Task: estimate the r²SCAN+rVV10 result for Be-Sn co-doped h-BN-like GaN (8.33% Be, 8.33% Sn of cation sites), constrained to be planar (stress-free, one quasi-random Ga40Be4Sn4N48 cell).
Answer: mean Bader charge of Ga 1.69 e, mean Bader charge of Be 1.74 e, mean Bader charge of Sn 2.17 e and mean Bader charge of N -1.74 e